Simulation summary

CsKAl2O4 in Pbca was studied in r2SCAN+rVV10, where its formation energy per atom equals -2.83 eV per atom. The (11-1) surface of Cs4Te3S3 in P21 was studied in r2SCAN+rVV10, where its surface energy γ equals 0.27 J/m^2. Within DFT-r2SCAN, AlMgLiO3 in Imm2 is found to have a formation energy per atom of -2.92 eV per atom. Within r2SCAN+rVV10, Pb3Hf2S7 in Pnma is found to have a formation energy per atom of -1.20 eV per atom. Within DFT-r2SCAN, NbTaB4 in P6/mmm is found to have a bulk modulus K of 306 GPa. Within DFT-r2SCAN, SrBiScHfO6 in Pc is found to have a modulus of rigidity (G) of 75 GPa and a Young's modulus of 183 GPa. Within DFT-PBEsol, Hf3O in P-31m is found to have a total magnetic moment per atom of 0.00 μ_B/atom. SnBrF in P212121 was studied in DFT-r2SCAN, where its ion-clamped dielectric constant equals 4.02, its frequency of the lowest Γ-point optical mode equals 22 1/cm, its ω_max(Γ) with LO–TO splitting equals 393 1/cm and its average frequency ω_avg of the polar lattice vibrations equals 65 1/cm. Sn9Ag6GeP12 in I-4 (temperature: 900, bands: hse06, carriers: electrons, doping: 19) was studied in AMSET without the carriers' screening of phonons (r2SCAN's bands fitted to HSE06's, with spin-orbit coupling), where its Seebeck coefficient calculated with AMSET at 900 K and an electron concentration of 10¹⁹ cm⁻³ equals -356 uV/K, its n-type PF_max at 900 K calculated with AMSET equals 30.2 μW/(cm K²), its peak n-type thermoelectric power factor S²σ at 900 K along the most favorable axis, from AMSET equals 32.5 μW/(cm K²), its AMSET n-type PF_best/PF_worst at 900 K and the optimal doping for the best axis equals 1.3 and its peak dimensionless figure of merit for electron carriers at 900 K with an assumed phonon thermal conductivity κph equals 1.45. Within r2SCAN, from the optical spectrum, Li3N2 in Immm is found to have an ωp,intra of 4.41 eV. NbMnB4 in Immm was studied in DFT-r2SCAN, where its modulus of rigidity (G) equals 176 GPa and its Young's modulus equals 420 GPa. Within strained cells' levels (r2SCAN, without spin-orbit coupling), AuAg2Ge2Si3P6 in I-42m (temperature: 900, bands: hse06, carriers: holes, doping: 19) is found to have a deformation potential E_def of the valence band of 2.6 eV. Within DFT-r2SCAN, Y3CS in C2/m (spin-orbit: if heavy) is found to have an α²F-weighted log-average phonon energy from r2SCAN, including any correction for SOC of 24.1 meV and a product λ⟨ω²⟩ of EPC constant and mean square phonon frequency in r2SCAN, with any SOC correction of 241 meV². Tc2Y in C2/c was studied in DFT-r2SCAN, where its formation energy per atom equals -0.14 eV per atom. Within DFT-HSE06, Zn2SbAs in P212121 is found to have a computed energy gap of 0.58 eV. Zr4SeS3 in P-6m2 was studied in DFT-r2SCAN, where its bulk modulus K equals 141 GPa.